First-principles data

Crystal  System  Method  Remark  Distance from the attacked P to the leaving O [Å]  Distance from the attacked P to the molecule's attacking H [Å]  Distance from the molecule's attacking H to the transferred H [Å]  Distance from the leaving O to the transferred H [Å]
Si32P4O74 model of phosphosilicate glass with one phosphorus atom per eight silicon atoms  reaction P-O + H2 → P-H + H-O of one molecule with one P-O bond, at one 1.58 Å bond picked for a low product, with the attacked P bonded to 4 O, and the leaving O to 1 P and 1 Si at an angle of 147° to the bond, with the molecule beside it, before it reacts  r²SCAN+rVV10  the glass is a bond-switching model  1.58  3.55  0.75  3.34